Simulation summary

GGA-PBEsol run on monoclinic Cd₃Hg₂Se₂Te₃ (Cm) finished: volume = 31.9 Å3/atom
SCAN run on orthorhombic WAlO₄ (Cmmm) finished: N(E) within ~0.4 eV of EF = 0.158 states/eV per atom
r2SCAN-L run on monoclinic Ta₂WS₅Se (Cm), atomically thin sheet, 2 layers thick finished: N(E) within ~0.2 eV of EF = 0.577 states/eV per atom
PET-OMat-S (machine-learned potential) run on Sc2NiGa (P4/mmm) finished: volume = 17.4 Å3/atom